DFT results

the transition state of the gas-phase silylation WO2Cl2 + Si2H6 → WO2(SiH3)Cl + SiH3Cl (singlet path) was studied in ωB97X-D3(BJ), where its length of the forming Si–Cl bond equals 2.50 angstrom and its MBO(Si···Cl) for the bond being formed equals 0.50. Within ωB97X-D3(BJ), gaseous SiCl2(OtBu)⁺ (singlet, cation of: (tert-butoxo)dichlorosilicon) is found to have a distance from central Si to ligand Cl of 1.957 angstrom, a Si–O distance of 1.543 angstrom, a Cl–Si–Cl angle of 117 deg, a Cl-Si-O bond angle (min.) of 118 deg and a largest Cl–Si–O bond angle of 124 deg. the gas-phase adduct of IrCl(CO)2 with SiH2Cl2 preceding oxidative addition to form Ir(SiH2Cl)Cl2(CO)2 (spin multiplicity 1) was studied in ωB97X-D3(BJ), where its Si-Cl bond length (bond that breaks during the reaction) equals 2.13 angstrom, its Mayer bond order of the reaction's scissile Si–Cl bond equals 0.89, its d(Ir–Si) for the bond formed by the reaction equals 3.66 angstrom, its Mayer bond order for the iridium–silicon bond established in the course of the reaction equals 0.00, its d(Ir–Cl) for the bond formed by the reaction equals 2.43 angstrom and its Mayer bond order for the iridium–chlorine bond established in the course of the reaction equals 0.39. Within PBE0-D3(BJ), gaseous SiCl is found to have a d(Si-Cl), centre to ligand of 2.068 angstrom, an IAO net atomic charge on the central silicon atom of 0.26 e and an atoms-in-molecules (AIM) charge of the central Si atom of 0.76 e.